Calculated properties

the reaction in water of the OH⁻ anion with the silicon nitride model compound Si(NH₂)F₂-NH₂ to break the Si–N bond (3 further explicit waters, etchant at 1 mol/L, associative path) was studied in ωB97M-V/SMD//B3LYP-D4 (remark: this method missed its lab check), where its G(reactant complex) − G(separated reactants) at 25 °C equals 34.3 kJ/mol, its Gibbs free energy of the first transition state (Si-O bond formation and H transfer) relative to the separated reactants at 25 °C equals 42.3 kJ/mol, its ΔG of the first intermediate (adduct) vs. separated reactants at 25 °C equals -37.2 kJ/mol, its relative free energy of the second transition structure (H transfer) at 25 °C, with the sum of the isolated reactants set to zero equals -14.5 kJ/mol, its Gibbs energy ΔG of the 2nd intermediate (addition complex) relative to the infinitely separated reactants at 25 °C equals -23.3 kJ/mol and its ΔG(isolated reactants → TS3) at 25 °C with Si-N bond breaking and H transfer in TS3 equals -17.2 kJ/mol.